4H-SiC, germanium replacing silicon adjacent to oxygen replacing carbon, 4H polytype, charge +2, on the C site with 4 Si at 1.88 to 1.90 Å and the Si site with 4 C at 1.89 to 1.90 Å, atom: Ge with 3 C at 1.90 Å and 1 O at 2.24 Å, part of the defect
functional: r2SCAN ΔSCF
remark: such values missed their lab check
Ge 2p BE shift referenced to the germanium-on-silicon defect with charge 0: 1.72 eV
Ge 2p BE shift due to initial-state effects, relative to the Ge-on-Si defect at q = 0: 1.73 eV
core-hole screening contribution to the Ge 2p binding-energy shift with respect to substitutional Ge_Si with charge 0: -0.01 eV

SiO₂ on strain-relaxed Si₀.₂₅Ge₀.₇₅(001), Ge atom (bonded to 1 F at 1.75 Å, 1 Si at 2.45 Å and 2 Ge at 2.47 to 2.50 Å; bonded to the added F; 0.5 Å into the Si0.25Ge0.75 from the interface) at a Ge dangling bond (backed by two Ge and one Si) with added F (charge 0; 0.2 Å into the amorphous SiO2 from the interface) in a stack
functional: HSE06 ΔSCF
remark: atoms' shifts narrowly missed their lab check; one small model of the interface; the alloy is an ordered stand-in
Ge 2p XPS peak shift towards higher binding energy from the mean peak position inside defect-free Si₀.₂₅Ge₀.₇₅: 0.83 eV

GeO₂-covered Ge(001), Ge atom (bonded to 1 O at 1.79 Å and 3 Ge at 2.44 to 2.67 Å; 1.6 Å from the defect's centre; 1.5 Å into the Ge from the interface) at an O vacancy (charge 0; 0.9 Å into the Ge from the interface) in a stack
functional: PBEsol ΔSCF on HSE06 geometries
remark: atoms' shifts narrowly missed their lab check; one small model of the interface
Ge 2p core-level shift (CLS) referenced to the same atom in the defect-free cell: -0.33 eV
Ge 2p core-level shift in the initial-state approximation, with respect to the same atom in the absence of the defect: 0.10 eV
final-state (screening) contribution to the Ge 2p binding energy shift relative to the same atom in the defect-free structure: -0.43 eV

diamond-cubic Ge (Fd3̄m), substitutional bismuth adjacent to substitutional indium, at the measured lattice, charge 0, atom: Ge with 3 Ge at 2.42 to 2.43 Å and 1 In at 2.53 Å, 2.5 Å from the defect
functional: HSE06 ΔSCF on r2SCAN geometries
remark: such values missed their lab check; one k-point can split like atoms by about 0.3 eV
ΔEB(Ge 2p) relative to the perfect crystal: -0.38 eV

A-La₂O₃, germanium replacing lanthanum, charge -3, atom: Ge with 2 O at 2.00 to 2.09 Å and 2 La at 3.15 to 3.24 Å, part of the defect
functional: r2SCAN ΔSCF
remark: such values missed their lab check
Ge 2p BE shift referenced to the germanium-on-lanthanum defect with charge +1: -2.91 eV
Ge 2p BE shift due to initial-state effects, relative to the Ge-on-La defect at q = +1: -2.02 eV
core-hole screening contribution to the Ge 2p binding-energy shift with respect to substitutional Ge_La with charge +1: -0.89 eV

Si₀.₅Ge₀.₅ biaxially strained to match the underlying Si(001) substrate, Ge atom (bonded to 2 Si at 2.39 to 2.69 Å and 2 Ge at 2.45 to 2.52 Å; 2.1 Å from the defect's centre; 6.6 Å into the Si0.5Ge0.5 from the interface) at a Ge vacancy (charge -2; 7.8 Å into the Si0.5Ge0.5 from the interface) in a stack
functional: PBEsol ΔSCF on HSE06 geometries
remark: atoms' shifts narrowly missed their lab check; one small model of the interface
Ge 2p core-level shift (CLS) referenced to the same atom in the defect-free cell: -0.78 eV
Ge 2p core-level shift in the initial-state approximation, with respect to the same atom in the absence of the defect: -0.68 eV
final-state (screening) contribution to the Ge 2p binding energy shift relative to the same atom in the defect-free structure: -0.10 eV